Cu2Ni [P-3m1, No. 164] by mBEEF -> computed energy band gap 0.00 eV